Calculated properties

ordered CoPSe$_{0.75}$S$_{0.25}$ in #146, +2% (11$\bar{2}$0) biaxial strain
functional: TM
calculated band gap: 0.82 eV

Ni$_5$CuSb$_2$ in #160, R3m configuration, 75% heteroatomic pairs
functional: MACE-MPA-0 (machine-learned potential)
highest zone-centre vibration of the computed cell: 232.0 cm⁻¹
energy relative to the R-3m order with 100% unlike pairs: 48.12 meV/atom